Computed values

According to DFT (r2SCAN), the (110) surface plane of platinum monosilicide (P4/nmm) (PtSi-terminated, with PtSi beneath) has an outer atoms move out from slab middle (Pt) of 0.03 Å and an outer atoms move out from slab middle (Si) of 0.01 Å. According to DFT (r2SCAN), the (110) surface plane of chalcopyrite magnesium silicon arsenide (As-terminated, with MgSi beneath) has an outer atoms move out from slab middle (As) of 0.29 Å. At the DFT (r2SCAN) level, the (110) surface plane of TiFeRhGa (F-43m) (TiFeRhGa-terminated, with TiFeRhGa beneath) shows an outer atoms move out from slab middle (Ga) of 0.14 Å, an outer atoms move out from slab middle (Fe) of 0.05 Å, an outer atoms move out from slab middle (Rh) of -0.06 Å and an outer atoms move out from slab middle (Ti) of -0.04 Å. According to DFT (r2SCAN), the (010) surface plane of Sc2Cr4Si5 (Ibam) (Si-terminated, with Cr beneath) has an outer atoms move out from slab middle (Si) of 0.08 Å. At the DFT (r2SCAN) level, the (110) surface of BeSe (P42/mnm) (ending in half a plane of Be2Se2 over Be) shows an outer atoms move out from slab middle (Be) of -0.61 Å and an outer atoms move out from slab middle (Se) of -0.01 Å. According to DFT (r2SCAN), the (110) surface of AgGaCr4S8 (F-43m) (ending in S (out of CrS) over Cr (out of CrS), S, AgGaCr2S4, S and CrS) has an outer atoms move out from slab middle (S) of -0.14 Å. At the r²SCAN+rVV10 level, the (100) surface plane of LiSrBi (Pnma) (terminated by half a plane of Sr, with Li, Bi, Bi, Li, 2 Sr and Li beneath) shows an outer atoms move out from slab middle (Sr) of -0.31 Å. According to DFT (r2SCAN), the (010) surface plane of Y2ScIrGa3Ge2 (Amm2) (Y-terminated, with Ge beneath) has an outer atoms move out from slab middle (Y) of -0.10 Å. According to r²SCAN+rVV10, the (11-1) surface of C14H8AgN5 (C2/c) (ending in 2 H over 2 C) has an outer atoms move out from slab middle (H) of -0.26 Å. At the r²SCAN+rVV10 level, the (111) surface plane of Y2GaTe (Cmcm) (YGa-terminated, with Y beneath) shows an outer atoms move out from slab middle (Y) of -0.19 Å and an outer atoms move out from slab middle (Ga) of -0.16 Å. At the DFT (r2SCAN) level, the (10-11) surface of Ti3Ni4 (R-3) (ending in half a plane of Ni over Ni and Ti) shows an outer atoms move out from slab middle (Ni) of -0.43 Å. According to DFT (r2SCAN), the (001) surface plane of EuCuIn4 (Cmcm) (terminated by half a plane of In, with In and EuCuIn beneath) has an outer atoms move out from slab middle (In) of -0.31 Å. At the DFT (r2SCAN) level, the (010) surface plane of K2Cu(CO3)2 (Fdd2) (O-terminated, with O, half a plane of C and KO beneath) shows an outer atoms move out from slab middle (O) of -0.27 Å. At the DFT (r2SCAN) level, the (10-10) surface of RhB (P63/mmc) (ending in Rh over 2 B) shows an outer atoms move out from slab middle (Rh) of -0.10 Å. At the r²SCAN+rVV10 level, the (01-15) surface plane of AgSn2TeS3 (R-3m) (terminated by half a plane of Sn, with 2 S beneath) shows an outer atoms move out from slab middle (Sn) of -0.35 Å. According to DFT (r2SCAN), the (101) surface plane of Pd5TlAs (P4/mmm) (terminated by half a plane of Pd, with Pd and Pd beneath) has an outer atoms move out from slab middle (Pd) of -0.26 Å. According to r²SCAN+rVV10, the (001) surface plane of ZnIn2SnAs4 (I-42m) (terminated by half a plane of In, with 2 As beneath) has an outer atoms move out from slab middle (In) of -1.19 Å. At the DFT (r2SCAN) level, the (001) surface plane of ordered W0.5Mo0.5 (P4/nmm) (terminated by half a plane of Mo, with WMo beneath) shows an outer atoms move out from slab middle (Mo) of -0.27 Å. At the DFT (r2SCAN) level, the (011) surface plane of LaIn2 (Imma) (La-terminated, with In beneath) shows an outer atoms move out from slab middle (La) of -0.13 Å. According to DFT (r2SCAN), the (100) surface plane of Zn3Sb4O6F6 (I-43m) (terminated by half a plane of O2F2, with 2 Sb beneath) has an outer atoms move out from slab middle (F) of -0.14 Å and an outer atoms move out from slab middle (O) of 0.02 Å. At the DFT (r2SCAN) level, the (100) surface plane of ThRh4B4 (P4_2/nmc) (terminated by half a plane of Rh, with B beneath) shows an outer atoms move out from slab middle (Rh) of -0.14 Å. At the DFT (r2SCAN) level, the (121) surface of MnPd4 (I4/m) (ending in MnPd4 over MnPd4) shows an outer atoms move out from slab middle (Pd) of -0.01 Å and an outer atoms move out from slab middle (Mn) of -0.07 Å. According to DFT (r2SCAN), the (110) surface plane of L21 Cu2ZrAl (Cu2ZrAl-terminated, with Cu2ZrAl beneath) has an outer atoms move out from slab middle (Cu) of -0.05 Å, an outer atoms move out from slab middle (Zr) of 0.02 Å and an outer atoms move out from slab middle (Al) of -0.03 Å. At the DFT (r2SCAN) level, the (201) surface of La2MgNi2 (P4/mbm) (ending in Ni over La) shows an outer atoms move out from slab middle (Ni) of -0.39 Å.